[HSE06 ΔSCF on r2SCAN+rVV10 geometries] (101) face of alpha-cristobalite SiO2 carrying 4.9 hydroxyls per square nanometre as single silanols, C atom (in C7H9Mn; bonded to H, 2 C and Mn; one of 4 alike) of the adsorbed product of the step O-H* + Mn(EtCp)2 → O-Mn(EtCp)* + EtCpH, adsorption density 0.61 nm⁻² (remark: not checked against measurements; the free molecule's spin state is unsure; the product may have lower forms): EB(C 1s) − EB(C 1s of C bonded to 4 H in gas-phase CH4) = -1.41 eV
[RPBE ΔSCF on r2SCAN+rVV10 geometries] pristine Ru(0001), C atom (in C6H7; bonded to H and 2 C, and to Ru of the surface; one of 4 alike) of reacted Pt(MeCp)Me3 (split into C2H6Pt (on Ru), C6H7 (on Ru) and CH3 (on Ru)), adsorption density 0.99 nm⁻² (remark: not checked against measurements; other products may be lower): core-level C 1s binding-energy shift (relative to C bonded to H, 2 C and Pt in gaseous Pt(MeCp)Me3, a mean over 4 such atoms, after adding the adsorbate-free surface's work function) = -1.15 eV
[PBEsol ΔSCF on r2SCAN+rVV10 geometries] pristine Ta(110), C atom (in C8H10O2Ru; bonded to 2 H, C and Ru; one of 2 alike) of the adsorbed product of the step Ru(dmbd)(CO)3 → Ru(dmbd)(CO)2* + CO* (dmbd = 2,3-dimethylbutadiene), adsorption density 0.81 nm⁻² (remark: not checked against measurements; the product may have lower forms): core-level C 1s binding-energy shift (relative to C bonded to 2 H, C and Ru in gaseous Ru(dmbd)(CO)3, after adding the adsorbate-free surface's work function) = -1.58 eV
[HSE06 ΔSCF on r2SCAN+rVV10 geometries] (0001)-oriented wurtzite-phase ZnO, surface-hydroxylated to 5.6 bridging OH groups/nm², C atom (in C8H21N2Sn; bonded to 3 H and C; one of 3 alike) of the adsorbed product of the step O-H* + Sn(tBu)(NMe2)3 → O-Sn(tBu)(NMe2)2* + HNMe2, adsorption density 0.92 nm⁻² (remark: not checked against measurements; the slab has an unscreened polarization field; the product may have lower forms): core-level C 1s binding-energy shift (relative to C bonded to 3 H and C in gaseous Sn(tBu)(NMe2)3) = -2.00 eV
[HSE06 ΔSCF on r2SCAN+rVV10 geometries] aminated monoclinic HfO2(001), with 3.8 bridging NH2 and 3.8 bridging OH per nm², C atom (in C5H7O2; bonded to O and 2 C; one of 2 alike) of reacted acetylacetone (enol) (split into C5H7O2 (on Hf) and H (on N)), coverage 0.95 per nm² (remark: not checked against measurements; the surface is metastable, as it has a lower form; other products may be lower; less sure, as electrons probably drifted into a level that the hole pulls down): C 1s core-level shift (CLS) vs. C bonded to O and 2 C in gas-phase Hacac (C–O 1.25 Å, C–C 1.43–1.50 Å) = -0.93 eV
[HSE06 ΔSCF on r2SCAN+rVV10 geometries] amorphous Si3N4 with 4.3 NH2 and 4.3 NH per nm², C atom (in C7H6O; bonded to H and 2 C; one of 5 alike) of reacted benzaldehyde (inserted into a surface Si-N bond), coverage 0.86 per nm² (remark: not checked against measurements; one small patch, and a learned potential made the glass; the surface is metastable, as it has a lower form; other products may be lower): core-level C 1s binding-energy shift (relative to C bonded to H and 2 C in gaseous benzaldehyde, a mean over 5 such atoms) = -1.15 eV
[PBEsol ΔSCF on r2SCAN+rVV10 geometries] bare TiO2 anatase (101) surface, C atom (bonded to 3 H and Si; one of 2 alike) of intact adsorbed SiMe2(NMe2)2, adsorption density 0.86 nm⁻² (remark: not checked against measurements): C 1s core-level shift with respect to C bound to 3 H and Si in gaseous bis(dimethylamino)dimethylsilane = 0.18 eV
[HSE06 ΔSCF on r2SCAN+rVV10 geometries] OH-terminated amorphous InGaZnO4 (6.9 OH nm⁻²), C atom (in C10H31N5Ta; bonded to 3 H and N; one of 10 alike) of reacted Ta(NMe2)5 (turned into C10H31N5Ta (with H from the slab, on Ga and O)), adsorption density 0.86 nm⁻² (remark: not checked against measurements; one small patch, and a learned potential made the glass; the surface is metastable, as it has a lower form; other products may be lower): core-level C 1s binding-energy shift relative to C bonded to 3 H and N in gaseous Ta(NMe2)5 = 0.01 eV
[r2SCAN ΔSCF on r2SCAN+rVV10 geometries] hydroxylated alpha-phase Al2O3 (0001) with 15.3 × 10¹⁴ bridging OH groups per cm², C atom (bonded to 2 H, O and C; C-O 1.41 Å, C-C 1.52 Å; one of 3 alike) of intact adsorbed Ti(OEt)4, adsorption density 0.73 nm⁻² (remark: not checked against measurements): core-level C 1s binding-energy shift (relative to C bonded to 2 H, O and C in gaseous Ti(OEt)4) = -0.74 eV, initial-state part of the C 1s shift (relative to C bonded to 2 H, O and C in gaseous Ti(OEt)4) = 0.04 eV, final-state (screening) part of the C 1s shift (relative to C bonded to 2 H, O and C in gaseous Ti(OEt)4) = -0.78 eV
[PBEsol ΔSCF on r2SCAN+rVV10 geometries] bare InP(110), C atom (bonded to O and 2 C) of intact adsorbed hexafluoroacetylacetone (enol), coverage 0.68 per nm² (remark: not checked against measurements): XPS chemical shift of C 1s referenced to C bound to O and 2 C in gaseous Hhfac, with bond lengths to heavy atoms of 1.23, 1.43 and 1.54 Å = -3.33 eV
[RPBE ΔSCF on r2SCAN+rVV10 geometries] pristine W(110), C atom (bonded to 3 H and Al) of intact adsorbed AlMe2(OiPr), adsorption density 0.88 nm⁻² (remark: not checked against measurements; at best metastable, as a reacted form is lower): C 1s CLS (reference: C bonded to 3 H and Al in gas-phase Al(CH3)2(OiPr), work function φ of the adsorbate-free surface added) = -1.39 eV
[r2SCAN ΔSCF on r2SCAN+rVV10 geometries] pristine AlN (10-10) facet, C atom (in C2H6N; bonded to 3 H and N; C-N 1.42 Å) of the adsorbed product of the step Ti(NMe2)4 → Ti(NMe2)3* + NMe2*, adsorption density 1.08 nm⁻² (remark: not checked against measurements; the product may have lower forms): core-level C 1s binding-energy shift relative to C bonded to 3 H and N in gaseous Ti(NMe2)4, a mean over 8 such atoms = -0.25 eV, initial-state part of the C 1s shift (relative to C bonded to 3 H and N in gaseous Ti(NMe2)4, a mean over 8 such atoms) = 1.18 eV, final-state (screening) part of the C 1s shift (relative to C bonded to 3 H and N in gaseous Ti(NMe2)4, a mean over 8 such atoms) = -1.43 eV